copper gallium oxide in I-42d | r2SCAN | lightness (L*) 38 | a* (CIELAB colour) 0.00 | b* coordinate in CIELAB colour space 0.00 | metric chroma C*<sub>ab</sub> 1
Zn<sub>5</sub>Ca in Pnma | r2SCAN | lightness (L*) 83 | a* (CIELAB colour) 1 | b* coordinate in CIELAB colour space -2 | metric chroma C*<sub>ab</sub> 2
TiFeNiPt in Pmmm | r2SCAN | lightness (L*) 85 | a* (CIELAB colour) -1 | b* coordinate in CIELAB colour space 4 | metric chroma C*<sub>ab</sub> 4
AlPtScSi in Cmc2<sub>1</sub> | r2SCAN | lightness (L*) 77 | a* (CIELAB colour) 0.00 | b* coordinate in CIELAB colour space 1 | metric chroma C*<sub>ab</sub> 1
Zn<sub>5</sub>AgCu<sub>2</sub>Mg<sub>2</sub> in P4/mbm | r2SCAN | lightness (L*) 92 | a* (CIELAB colour) -2 | b* coordinate in CIELAB colour space 4 | metric chroma C*<sub>ab</sub> 4
GaIn<sub>2</sub>Te<sub>4</sub> in I-42m | r²SCAN+rVV10 | lightness (L*) 64 | a* (CIELAB colour) 2 | b* coordinate in CIELAB colour space -7 | metric chroma C*<sub>ab</sub> 8
AuPdYLa in Amm2 | r2SCAN | lightness (L*) 74 | a* (CIELAB colour) -2 | b* coordinate in CIELAB colour space 3 | metric chroma C*<sub>ab</sub> 4
TiInSe<sub>2</sub> in R3m | r2SCAN | lightness (L*) 65 | a* (CIELAB colour) 3 | b* coordinate in CIELAB colour space 1 | metric chroma C*<sub>ab</sub> 4
Zn<sub>5</sub>CuNi<sub>6</sub> in Immm | r2SCAN | lightness (L*) 80 | a* (CIELAB colour) 0.00 | b* coordinate in CIELAB colour space 12 | metric chroma C*<sub>ab</sub> 12
Ir<sub>5</sub>Sc<sub>2</sub>B<sub>2</sub>P in P4/mbm | r2SCAN | lightness (L*) 77 | a* (CIELAB colour) -3 | b* coordinate in CIELAB colour space 1 | metric chroma C*<sub>ab</sub> 3
Ga<sub>2</sub>PdRuLi<sub>4</sub> in P-4m2 | r2SCAN | lightness (L*) 84 | a* (CIELAB colour) 2 | b* coordinate in CIELAB colour space 4 | metric chroma C*<sub>ab</sub> 5
Cu2AgAu2Zn2 in C2/m | r2SCAN | lightness (L*) 89 | a* (CIELAB colour) 2 | b* coordinate in CIELAB colour space 17 | metric chroma C*<sub>ab</sub> 17
cubic perovskite NbSrO<sub>3</sub> in Pm-3m | r2SCAN | lightness (L*) 67 | a* (CIELAB colour) 47 | b* coordinate in CIELAB colour space 72 | metric chroma C*<sub>ab</sub> 86
YPtZn3 in Cmcm | r2SCAN | lightness (L*) 85 | a* (CIELAB colour) 0.00 | b* coordinate in CIELAB colour space 19 | metric chroma C*<sub>ab</sub> 19
RuFeV<sub>2</sub> in P4/mmm | r2SCAN | lightness (L*) 80 | a* (CIELAB colour) 1 | b* coordinate in CIELAB colour space -5 | metric chroma C*<sub>ab</sub> 5
Rh<sub>4</sub>GeAs<sub>3</sub> in Pm | r2SCAN | lightness (L*) 77 | a* (CIELAB colour) -1 | b* coordinate in CIELAB colour space 3 | metric chroma C*<sub>ab</sub> 3